* intermetallic InRhCu10 (space group No. 8): r2SCAN mean distance from Rh to its 12 nearest neighbours 2.634 Å, mean distance from In to its 12 nearest neighbours 2.653 Å